{"compound": "V-Ag compound VAg8", "space_group": "I4/mmm", "method": "r2SCAN", "DOS within ~0.2 eV of EF [states/eV per atom]": 0.489, "near-EF spin polarization [%]": 36.36, "largest single-site spin moment (m_max) [μ_B]": 2.747}
{"compound": "Sr-Zn-Ga-Sn compound Sr2Zn4Ga3Sn", "space_group": "P-4m2", "system": "+2.4% biaxial strain in the (110) plane", "method": "optPBE-vdW", "DOS within ~0.2 eV of EF [states/eV per atom]": 0.360}